| Compound | Space group | System | Method | Result | expt. |
|---|---|---|---|---|---|
| trigonal Nb1 O6 Si2 | P-31m | -0.75% uniaxial strain along [0001] | SCAN+rVV10 | volume 9 Å3/atom | - |
| monoclinic Cd3 S2 Se4 Zn3 | Pm | +1.6% biaxial strain in the (001) plane | r2SCAN meta-GGA | effective mass of electrons 0.12 m_0 | - |
| orthorhombic Cd1 Pb4 Te5 | Immm | - | r2SCAN meta-GGA | volume 34 Å3/atom | - |
| tetragonal C4 Hf3 Mo1 | I4/mmm | - | HSE06 hybrid DFT | volume 12 Å3/atom | - |
| monoclinic Al8 As4 Ga1 In1 P6 | Pm | +0.75% biaxial strain in the (001) plane | r2SCAN meta-GGA | computed Eg 1.8 eV | - |
| fergusonite LaNbO4 | C2/c | +2.25% shear strain between [100] and [010] | r2SCAN meta-GGA | strain energy Es 0.706 meV atom⁻¹; shearing stress 0.721 GPa | - |
| TaFeN4 | P21212 | - | HSE06 hybrid DFT | volume 9 Å3/atom | - |
| tetragonal Al3 Ni4 W1 | I4/mmm | - | DFT (PBEsol) | lowest zone-center optical phonon frequency (negative if imaginary) 67.77 cm-1 | - |
| orthorhombic Au1 Fe2 Ni4 | Imm2 | - | HISS | net spin moment 1.4 Bohr magnetons per atom | - |
| tetragonal Fe2 Mn2 Ni3 Pt1 | I4mm | - | DFT (PBEsol) | heat of formation 0.0 eV per atom | - |
| Pt3SnSb2 | Cmcm | - | HSE06 hybrid DFT | heat of formation -0.6 eV per atom | - |
| trigonal Ga6 S3 Se2 Te1 | P3m1 | +1% uniaxial strain along [1-100] | PET-OMat-S+D3(BJ) (machine-learned potential) | volume 24 Å3/atom | - |
| C2Cl3N | P21/c | at 1.5 GPa | DFT-LDA | directional harmonic mean hole mass ⟨1/mh*⟩⁻¹ 2.931 m_0 | - |
| tetragonal calcium titanium oxide | - | - | CAM-B3LYP | computed Eg 6.9 eV | CaTiO3 (Pnma): band gap = 3.5 eV (powder) |
| Mo1 S4 Sn1 | - | two-dimensional crystal | HSE06 hybrid DFT | computed Eg 0.2 eV | - |
| rhombohedral Cr8 Ta1 Zr3 | R3m | - | HSE06 hybrid DFT | volume 14 Å3/atom | - |